Simulation summary

| crystal | case | method | remark | ¹¹B Fermi contact term A$_{iso}$ [MHz] | b(¹¹B) (A∥ = a + 2b) [MHz] |
|---|---|---|---|---|---|
| zinc-blende BN | point defect Mg$_\text{B}$, charge +1, spin 1, about C3v symmetry, nucleus: B with 4 N at 1.55 to 1.57 Å, 2.76 Å from the atom with the most spin, mean of 6 alike | HSE06 hybrid DFT | probably depends on the cell's size; in a test radical the isotropic part was over 25% off the all-electron value | -2.07 | 0.23 |